First-principles data

formula, space group, case, functional, (11-20) out-of-plane strain [%]
InAlWO6, P-31c, -2.4% biaxial strain in the (11-20) plane, r²SCAN, 1.846